According to r²SCAN, monoclinic TaSbO₄ in C2/c has a magnetic moment per atom of 0.00 μB per atom.
At the GGA-PBE level, ScNiB4 in Cmmm shows a magnetic moment per atom of 0.00 μB per atom.
According to r²SCAN, rhombohedral Co₂NiCu in R3̄m (remark: the magnetic order is undecided) has a magnetic moment per atom of 0.00 μB per atom.
According to r²SCAN, monoclinic LuSbO₄ in P2/c has a magnetic moment per atom of 0.00 μB per atom.
At the GGA-PBE level, ScGa in Cmcm shows a magnetic moment per atom of 0.00 μB per atom.
According to r2SCAN+rVV10, scheelite-type SrCrO₄ has a magnetic moment per atom of 0.00 μB per atom.
At the r²SCAN level, rhombohedral PrPt₆B₂ in R3̄m (remark: 4f moments left out) shows a magnetic moment per atom of 0.00 μB per atom.
At the r²SCAN level, monoclinic Ag₂CrO₅ in C2/m shows a magnetic moment per atom of 0.00 μB per atom.
At the HSE06+D3 level, monoclinic Al₃AsTe₃ in Cm shows a magnetic moment per atom of 0.00 μB per atom.
According to r²SCAN, KSrYF6 in P-6 has a magnetic moment per atom of 0.00 μB per atom.
At the r²SCAN level, orthorhombic SrAl₂Se₄ in Cccm shows a magnetic moment per atom of 0.00 μB per atom.
According to GGA-PBE, tetragonal LaN₂ in I4/mcm has a magnetic moment per atom of 0.00 μB per atom.
According to r²SCAN, trigonal Zr₃Pt₂P₄ in P3̄m1 has a magnetic moment per atom of 0.00 μB per atom.
According to r2SCAN+rVV10, tetragonal CdSb₂O₆ in P4₂/mnm has a magnetic moment per atom of 0.00 μB per atom.
At the r²SCAN level, Ti3CuC2 in P63/mmc (remark: the magnetic order is undecided) shows a magnetic moment per atom of 0.10 μB per atom.
According to r²SCAN, tetragonal ZrIr₅Al₂ in P4/mmm has a magnetic moment per atom of 0.00 μB per atom.
At the r2SCAN+rVV10 level, Th7Se8 in Fm-3m shows a magnetic moment per atom of 0.00 μB per atom.
At the r²SCAN level, orthorhombic BaBe₃O₄H in Pmn2₁ shows a magnetic moment per atom of 0.00 μB per atom.
At the r2SCAN+rVV10 level, orthorhombic PbSnS₃ in Pnma shows a magnetic moment per atom of 0.00 μB per atom.
At the r²SCAN level, orthorhombic NbIr₂ in Immm shows a magnetic moment per atom of 0.00 μB per atom.
At the r2SCAN+rVV10 level, rhombohedral Na₃AlBr₆ in R3̄ shows a magnetic moment per atom of 0.00 μB per atom.
At the r2SCAN+rVV10 level, hexagonal LaPdAs in P6₃/mmc shows a magnetic moment per atom of 0.00 μB per atom.
At the r²SCAN level, rhombohedral Y₃Pd₄ in R3̄ shows a magnetic moment per atom of 0.00 μB per atom.
According to r2SCAN+rVV10, tetragonal Sr(PF₆)₂ in P4̄m2 has a magnetic moment per atom of 0.00 μB per atom.
According to r²SCAN, RbBiF4 in I41/amd has a magnetic moment per atom of 0.00 μB per atom.
According to r2SCAN+rVV10, monoclinic TlAg₂AuTe₂ in C2/m has a magnetic moment per atom of 0.00 μB per atom.
At the GGA-PBE level, rock salt HfN in Fm3̄m shows a magnetic moment per atom of 0.00 μB per atom.
According to r²SCAN, tetragonal NbSBr in I4̄m2 has a magnetic moment per atom of 0.00 μB per atom.
According to GGA-PBEsol, orthorhombic RuRhP in Pnma has a magnetic moment per atom of 0.00 μB per atom.
At the r2SCAN+rVV10 level, tetragonal PbZrSi₂O₈ in I4̄m2 shows a magnetic moment per atom of 0.00 μB per atom.
According to r2SCAN+rVV10, BaIrGe3 in I4mm has a magnetic moment per atom of 0.00 μB per atom.
According to r²SCAN, fergusonite LuTaO₄ in C2/c has a magnetic moment per atom of 0.00 μB per atom.